Computed values

Within DFT-LDA, Ba2CoPtN in P4/mmm, tetragonal is found to have a magnetic moment of 0.00 μB per atom. tetragonal ZnV2O4 ((001)-plane biaxial strain: +3%, cell clamped out of plane) was studied in DFT (PBEsol), where its magnetic moment equals 0.00 μB per atom. Au5Ni4 in C2/m, monoclinic (FM) was studied in DFT-LDA (remark: doubtful), where its magnetic moment equals 0.11 μB per atom. Fe3Pt2 in P-3m1, trigonal (in the unit cell of Fe3Ni2) was studied in DFT-LDA, where its magnetic moment equals 1.71 μB per atom. Within PBEsol+SOC, Fe2Co in P-3m1 is found to have a magnetic moment of 2.26 μB per atom. MnRh2WO8 in Cmmm, orthorhombic was studied in OFR2, where its magnetic moment equals 0.26 μB per atom. EuHg in Pm-3m, cubic was studied in DFT (r2SCAN), where its magnetic moment equals 3.57 μB per atom. Within DFT (r2SCAN), Gd2S2Te in P-3m1, trigonal is found to have a magnetic moment of 2.80 μB per atom. Nb4Mo3Co2 in P-3m1, trigonal was studied in r²SCAN+rVV10, where its magnetic moment equals 0.37 μB per atom. Mn3B4 in Immm, orthorhombic ((100)-plane biaxial strain: -2.4%, cell clamped out of plane) was studied in r²SCAN-L, where its magnetic moment equals 0.74 μB per atom. Na2MnF6 in P-31m was studied in hybrid DFT (HSE06), where its magnetic moment equals 0.33 μB per atom. CoNiInSb in Pmma, orthorhombic ((100)-plane biaxial strain: +3%, cell clamped out of plane) was studied in DFT-LDA, where its magnetic moment equals 0.15 μB per atom. Within DFT (PBEsol), EuAu in Cmcm, orthorhombic is found to have a magnetic moment of 3.56 μB per atom. RhMn in Pm-3m, cubic was studied in DFT (PBEsol) (remark: not the ground state), where its magnetic moment equals 0.00 μB per atom. L12 PtNi3 in Pm-3m (+2% biaxial strain in the (111) plane, other dimensions held) was studied in DFT-LDA, where its magnetic moment equals 0.58 μB per atom. Experimentally, unstrained PtNi3 (Cu3Au type, Pm-3m) has a saturation moment per atom of 0.415 μB (0 K, ordered state). PrTiGe in P4/nmm, tetragonal was studied in DFT (PBEsol) (remark: doubtful: the cells may be in different spin or electronic states, so their differences needn't come from the stated change), where its magnetic moment equals 0.79 μB per atom. Within PBE0, NaPuCO5 in P63/mmc, hexagonal (biaxial ε_∥ = +1.2%, (11-20) plane) is found to have a magnetic moment of 0.38 μB per atom. Within DFT (r2SCAN), UGa in P-6m2, hexagonal (remark: doubtful) is found to have a magnetic moment of 1.03 μB per atom. Y2FeAu in P4/mmm (+0.75% biaxial strain in the (001) plane) was studied in hybrid DFT (HSE06) (remark: doubtful), where its magnetic moment equals 0.54 μB per atom. Ba3SrRh2O8 in P-3m1, trigonal was studied in DFT (PBEsol), where its magnetic moment equals 0.10 μB per atom. Within DFT (r2SCAN), Zr8V3CrIr4 in Pm-3m, cubic is found to have a magnetic moment of 0.42 μB per atom. Within DFT (PBEsol), LiCu2F4 in Fd-3m, cubic (in the unit cell of LiAg2F4) is found to have a magnetic moment of 0.14 μB per atom. Within hybrid DFT (HSE06), Mn4N in Pm-3m (+3% biaxial strain in the (110) plane) is found to have a magnetic moment of 2.76 μB per atom. When unstrained Mn4N (Pm-3m) is measured, the saturation moment per atom is 0.2 μB. Within DFT (PBEsol), Mn7Al2 in P-3m1, trigonal (remark: doubtful) is found to have a magnetic moment of 0.25 μB per atom.